Simulation summary

1. AgBiSeS (space group P63mc): r²SCAN+rVV10 and r²SCAN effective LO phonon energy ħω_LO 21 meV
2. Al(OH)2Br·2H2O (space group C2/c), electrons in the conduction band: HSE06 + SOC maximum S²σ/τ at room temperature 2.7 ×10¹⁰ W/(m K² s), maximum S²σ/τ at 600 K 7.6 ×10¹⁰ W/(m K² s), maximum S²σ/τ at 900 K 14 ×10¹⁰ W/(m K² s)
3. CaFeP2O7 (space group P-1): r²SCAN+U theoretical bandgap 3.5 eV
4. BiGa2S4 (space group P4/nnc): r2SCAN meta-GGA average vibrational frequency of the bismuth atoms 75 cm^-1, average vibrational frequency of the gallium atoms 180 cm^-1, average vibrational frequency of the sulfur atoms 248 cm^-1
5. Sn2B2O5 (space group P1), holes in the valence band: HSE06 + SOC Seebeck coefficient (1e+18 cm⁻³ doping, 300 K) 719 uV/K, Seebeck coefficient (1e+19 cm⁻³ doping, 300 K) 521 uV/K, Seebeck coefficient (1e+20 cm⁻³ doping, 300 K) 323 uV/K, Seebeck coefficient (1e+21 cm⁻³ doping, 300 K) 122 uV/K
6. YTaO4 (space group P21/c), electrons: HSE06 + SOC maximum S²σ/τ at room temperature 20 ×10¹⁰ W/(m K² s), maximum S²σ/τ at 600 K 38 ×10¹⁰ W/(m K² s), maximum S²σ/τ at 900 K 51 ×10¹⁰ W/(m K² s)
7. Lu2GeO5 (space group C2/c), at 300 kelvin: r2SCAN meta-GGA median phonon MFP for thermal transport 21 nm, median group velocity vg of the heat carriers 2.2 km s⁻¹, median heat-carrier lifetime 8.5 ps
8. Ba2Cd2As3 (space group C2/m): HSE06 + SOC undoped Seebeck coefficient at 600 K -61 uV/K, undoped Seebeck coefficient at 900 K -34 uV/K
9. SrTa2O6 (strontium metatantalate) (space group C2/m): r2SCAN meta-GGA ε_inf 3.61, ionic part of the relative permittivity 8.61, optical index n 1.90, n_max − n_min 0.170, reflectivity below the band gap 0.096, electronic dipole polarizability 14.7 Å³ per formula unit
10. ZnPt3O6 (space group Cmmm): r²SCAN + SOC (remark: The undoped crystal's own electrons and holes change the coefficient by 10 μV/K or more up to 10¹⁹ per cm³ at 600 K and up to 10²⁰ at 900 K, and the second set's often at heavier doping and lower temperature too. Those values hang on the gap, and on giving electrons and holes the same relaxation time. r2SCAN usually makes a gap too narrow. HSE06 gives these bands a gap of 1.12 eV) relaxation-time-normalized electrical conductivity of the undoped crystal parallel to the a axis at room temperature 0.00020 ×10¹⁸ per Ω m s, relaxation-time-normalized electrical conductivity of the undoped crystal parallel to the a axis at 600 K 0.044 ×10¹⁸ per Ω m s, relaxation-time-normalized electrical conductivity of the undoped crystal parallel to the a axis at 900 K 0.29 ×10¹⁸ per Ω m s, undoped electrical conductivity over relaxation time along the b axis at room temperature 0.00023 ×10¹⁸ per Ω m s, undoped electrical conductivity over relaxation time along the b axis at 600 K 0.050 ×10¹⁸ per Ω m s, undoped electrical conductivity over relaxation time along the b axis at 900 K 0.33 ×10¹⁸ per Ω m s
11. MgHgSi2As4 (space group I-4): r2SCAN meta-GGA formation energy per atom -0.2 eV per atom
12. MoNiP8 (space group P-31c), electrons: r²SCAN + SOC (remark: The undoped crystal's own electrons and holes change the coefficient by 10 μV/K or more up to 10²⁰ per cm³ at 300 K, up to 10²¹ at 600 K and up to 10²¹ at 900 K, and the second set's often at heavier doping and lower temperature too. Those values, of which some even have their sign reversed, hang on the overlap, and on giving electrons and holes the same relaxation time. r2SCAN can close a real gap. HSE06 gives these bands no gap) Seebeck coefficient (1e+18 cm⁻³ doping, 300 K) 10 uV/K, Seebeck coefficient (1e+19 cm⁻³ doping, 300 K) 9 uV/K, Seebeck coefficient (1e+20 cm⁻³ doping, 300 K) 1 uV/K, Seebeck coefficient (1e+21 cm⁻³ doping, 300 K) -32 uV/K